compound, symmetry, case, functional, energy relative to the C2/m order with 38% unlike pairs [meV/atom]
monoclinic Sc5In2N7, C2/m, "C2/m-ordered, unlike-pair fraction 33%", DFT-PBEsol, -0.232